tetragonal ordered Zr0.25Ti0.75MnFe (P-4m2), (001) surface; r2SCAN; surface energy 2.63 J/m²
tetragonal CrMo3 (P4/nmm), (104) surface; r2SCAN; surface energy 2.83 J/m²
orthorhombic TaHfN3 (Pnma), (101) surface; r2SCAN; surface energy 0.85 J/m²
tetragonal PdMn4 (I4/m), (100) surface; r2SCAN; surface energy 1.66 J/m²
orthorhombic Au3Os7Ta20 (Amm2), (100) surface; r2SCAN; surface energy 2.90 J/m²
monoclinic GaMn (P21), (201) surface; r2SCAN (remark: perhaps lowered by a distortion); surface energy 1.04 J/m²
orthorhombic CoFe3La2Ge4 (C222), (130) surface, no spin; PBEsol; surface energy 1.65 J/m²
orthorhombic B4C (Cmc21), (010) surface; r2SCAN; surface energy 3.21 J/m²
tetragonal MnTiH (P4/nmm), (001) surface; r2SCAN; surface energy 1.84 J/m²
tetragonal AlMn2Ge (I4/mmm), (213) surface; r2SCAN; surface energy 1.26 J/m²
trigonal AlTiSi2C3N (P3m1), (0001) surface; r2SCAN (remark: may be polar); surface energy 3.44 J/m²
tetragonal VThO4 (I41/a), (213) surface; r2SCAN; surface energy 1.10 J/m²
monoclinic SbO2F (C2/c), (100) surface; r2SCAN (remark: may be polar); surface energy 1.24 J/m²
rhombohedral TiScO3 (R-3), (11-23) surface; r2SCAN; surface energy 1.38 J/m²
monoclinic AlFe7 (C2/m), (011) surface; r2SCAN; surface energy 2.42 J/m²
rhombohedral CdK4SbP (R3m), (10-11) surface; r2SCAN; surface energy 0.19 J/m²
monoclinic Mn2O5P (C2/c), (001) surface; r2SCAN; surface energy 0.77 J/m²
Sm2MoMn3Ge4 (C222), (131) surface; r2SCAN; surface energy 1.19 J/m²
orthorhombic BeNiW (Pnma), (101) surface, no spin; r2SCAN; surface energy 3.38 J/m²
monoclinic CuY3Te5 (Cm), (100) surface, another cut; r2SCAN (remark: perhaps lowered by a distortion); surface energy 0.36 J/m²
cubic Ga6MgGeAs8 (F-43m), (100) surface; r2SCAN; surface energy 0.84 J/m²
triclinic AgOF (P-1), (001) surface; r2SCAN; surface energy 0.09 J/m²
triclinic YNdCa2Li2F12 (P1), (100) surface; r2SCAN; surface energy 0.71 J/m²
orthorhombic AlCdSbSe (Pca21), (010) surface; r2SCAN+rVV10; surface energy 0.38 J/m²
hexagonal GaPtFe (P63/mmc), (10-13) surface; r2SCAN (remark: perhaps lowered by a distortion); surface energy 1.35 J/m²
fluorite-type Al2Pt, (331) surface; r2SCAN; surface energy 1.49 J/m²
orthorhombic ordered MgTe0.75S0.25 (Pmm2), (010) surface; r2SCAN+rVV10; surface energy 0.49 J/m²
hexagonal Fe4SiAs3 (P63/mmc), (30-31) surface; r2SCAN; surface energy 0.98 J/m²
Mn2ZnGa (I4/mmm), (111) surface; r2SCAN; surface energy 1.47 J/m²
monoclinic InLiI4 (P21/c), (100) surface; r2SCAN+rVV10; surface energy 0.15 J/m²
triclinic Al11Mn4, (-111) surface; r2SCAN; surface energy 1.49 J/m²
Co3Si5 (R-3m), (10-14) surface, no spin; r2SCAN; surface energy 1.56 J/m²